Simulation summary

formula, space group, system, theory, remark, result
BaCoO2, Cmme, +1.5% biaxial strain in the (010) plane, DFT (PBEsol), -, distance from barium to the furthest atom in its first coordination sphere 3.289 Å; relative change in the (010) interplanar spacing -0.952 %
Zr4TaC3N2, R-3m, -, vdW-DF-C09, doubtful: it includes the strain energy of another functional's geometry, E_f -1.52 eV per atom